DFT results

| compound | space group | system | theory | surface formation energy [J m-2] |
|---|---|---|---|---|
| ordered In0.5Ga0.5As | Pmn21, #31 | (001) surface plane | r²SCAN+rVV10 | 0.96 |
| As23Se2S24Br23 | P1, #1 | (101) surface plane | r²SCAN+rVV10 | 0.18 |
| (COTe)(CO2)7 | R3, #146 | (10-14) surface plane | r²SCAN | 0.03 |
| V5B6 | Cmmm | (151) surface | r²SCAN | 3.48 |
| V4N5 | I4/m, #87 | (310) surface plane | r²SCAN | 1.08 |
| ordered LiMg0.5Cd0.5TeBr | Pmc21, #26 | (120) surface plane | r²SCAN | 0.23 |
| GaCrS3 | P31c, #159 | (10-10) surface plane | r²SCAN+rVV10 | 0.97 |
| K2MgSiO4 | Pca21, #29 | (010) surface plane | r²SCAN | 1.32 |